Simulation summary

Q: What does RPBE//r2SCAN+rVV10 give for a neutral Se atom on Ge's site in Ge(111) surface with H termination (surface supercell of 1.25 nm²) (remark: r2SCAN+rVV10 missed its lab check)?
A: The 8th-to-top-layer segregation energy (negative if favourable) is -0.53 eV, the 8th-to-4th-layer segregation energy (negative if favourable) is 0.01 eV and the 8th-to-top-layer segregation energy including loss of the site's H as ½ H2(g), negative if favoured is -1.32 eV.